Simulation summary

zircon-type O4SiZr, missing O atom, charge +2 / r2SCAN meta-GGA / avg. Bader charge (2 O sites, 2.8 Å from defect center) -1.48 e / avg. Bader charge (2 O sites, 3.1 Å from defect center) -1.48 e / net atomic charge from Bader analysis for one Si atom 3.3 Å from the center of the defect 3.19 e / avg. Bader charge (2 O sites, 3.4 Å from defect center) -1.48 e / net atomic charge from Bader analysis for one O atom 3.8 Å from the center of the defect -1.45 e / net atomic charge from Bader analysis for one O atom 4.2 Å from the center of the defect -1.61 e
single Ru adatom on a pseudomorphic Ag overlayer two atomic layers thick on Ru(0001) / r²SCAN+rVV10 (remark: this method missed its lab check on metal adatoms; the added element's arrangement is assumed; one such structure, met by chance) / adsorption energy relative to the gas-phase atom after incorporation into or restructuring of the surface -3.118 eV
zincblende BN, defect pair of C on the N site and O on the N site, in its lowest form at each charge / DD-r²SCAN (remark: not checked against measurements) / minimum principal component of the elastic dipole tensor, charge state +1, Fermi level at the valence band maximum (positive for expansion) 3.7 eV / median eigenvalue of Pij for q = +1 and EF = Ev (positive = lattice expansion) 7.4 eV / largest elastic dipole eigenvalue at charge +1, Fermi energy at the valence-band maximum (positive if the lattice expands) 8.5 eV
low-density a-InGaZnO4 (ρ = 5.24 g/cm³), O atom (neighbours Ga at 1.89 Å (which has 4 O), Ga at 1.96 Å (4 O), Ga at 2.01 Å (4 O); 1.77 Å from the defect) at an O vacancy (charge +2; the missing O was bonded to 2 Ga and 1 Zn; nearest metals Ga at 1.8 Å, Ga at 2.0 Å, Zn at 2.3 Å, Zn at 3.0 Å and Zn at 3.7 Å) / r²SCAN with half a core hole (remark: such values missed their lab check; a learned potential made the glass; includes a lasting rearrangement of the glass) / E_onset(with defect) − E_onset(without defect) for the same atom's O K-edge absorption 0.30 eV / ΔE_centroid (O K-edge XAS, relative to the same atom without the defect) -0.37 eV